monoclinic PdNi4 (C2/m, #12) | DFT (LDA) | density of states within about 0.2 eV of the Fermi level: 1.747 states/eV per atom | spin polarisation near the Fermi level: -80.49 % | largest spin moment on one atom: 0.666 μB
trigonal CrCdSTe (P3m1, #156) | DFT (PBEsol) | density of states within about 0.2 eV of the Fermi level: 0.559 states/eV per atom | mean Fermi velocity: 3.458 10⁵ m/s | spin polarisation near the Fermi level: 2.88 % | largest spin moment on one atom: 2.989 μB
ZrSb, (001) slab, about 8 Å thick | DFT (PBE) | density of states within about 0.2 eV of the Fermi level: 0.553 states/eV per atom
anti-CdCl2-type yttrium hypocarbide | DFT (r2SCAN) | density of states within about 0.2 eV of the Fermi level: 0.773 states/eV per atom | mean Fermi velocity: 2.294 10⁵ m/s
orthorhombic TiMoTe4 (Pmn2_1, #31), atomically thin sheet, 2 layers | rev-vdW-DF2 | density of states within about 0.2 eV of the Fermi level: 0.649 states/eV per atom
Te, (0001) film, about 12 Å thick, with S for the outermost Te | revPBE (remark: doubtful) | density of states within about 0.2 eV of the Fermi level: 0.098 states/eV per atom
rhombohedral HgZnSeTe (R3m, #160) | DFT (PBE) (remark: doubtful) | density of states within about 0.2 eV of the Fermi level: 0.019 states/eV per atom
rock-salt TiC (Fm-3m), (001) surface, 12.9 Å film | r2SCAN+rVV10 | density of states within about 0.2 eV of the Fermi level: 0.120 states/eV per atom
tetragonal tricopper silicide (100) surface (I4/mmm, #139), 5.4 Å film | DFT (PBE) | density of states within about 0.2 eV of the Fermi level: 0.403 states/eV per atom
tetragonal Ti2NbN3 (110) surface (I4/mmm, #139), 8.6 Å film | DFT (PBEsol) | density of states within about 0.2 eV of the Fermi level: 0.481 states/eV per atom
PdCoO2 delafossite (11-20) surface, 4.2 Å film | DFT (PBE) | density of states within about 0.2 eV of the Fermi level: 0.808 states/eV per atom
monoclinic CoNiSi4 (100) surface (C2/m, #12), 6.2 Å film | DFT (r2SCAN) (remark: doubtful) | density of states within about 0.2 eV of the Fermi level: 0.219 states/eV per atom
IrCoNiCu (Pmm2) | DFT (PBE) | density of states within about 0.2 eV of the Fermi level: 1.176 states/eV per atom | mean Fermi velocity: 2.619 10⁵ m/s | spin polarisation near the Fermi level: -9.95 % | largest spin moment on one atom: 1.613 μB
body-centered cubic molybdenum | DFT (PBE) | density of states within about 0.2 eV of the Fermi level: 0.628 states/eV per atom | mean Fermi velocity: 7.893 10⁵ m/s
AuPdSn2 (P-3m1), (11-20) surface, 8.5 Å film | r2SCAN+SOC | density of states within about 0.2 eV of the Fermi level: 0.611 states/eV per atom
trigonal GeSiC (P3m1, #156) | DFT (PBEsol) | density of states within about 0.2 eV of the Fermi level: 0.184 states/eV per atom
trigonal WMo2 (10-10) surface (P-3m1, #164), 15.4 Å film | DFT (PBE) | density of states within about 0.2 eV of the Fermi level: 0.639 states/eV per atom
TiW2 (Cmmm), (010) surface, 6.7 Å film | DFT (PBE) | density of states within about 0.2 eV of the Fermi level: 1.169 states/eV per atom
tetragonal WGeSi (100) surface (I4mm, #107), 9.9 Å film | DFT (LDA) | density of states within about 0.2 eV of the Fermi level: 0.586 states/eV per atom
monoclinic PtNiGeSi (P2_1, #4) | AM05 | density of states within about 0.2 eV of the Fermi level: 0.410 states/eV per atom
orthorhombic TiIrSi2 (Pmn2_1, #31) | DFT (PBEsol) | density of states within about 0.2 eV of the Fermi level: 0.535 states/eV per atom
hcp Ag (P63/mmc), (0001) surface, 9.6 Å film | DFT (PBEsol) | density of states within about 0.2 eV of the Fermi level: 0.311 states/eV per atom
trigonal HfSTe (P3m1, #156) | rev-vdW-DF2 | density of states within about 0.2 eV of the Fermi level: 0.133 states/eV per atom
trigonal Ti3CN2 (10-10) surface (P-3m1, #164), 5.2 Å film | DFT (PBE) | density of states within about 0.2 eV of the Fermi level: 0.509 states/eV per atom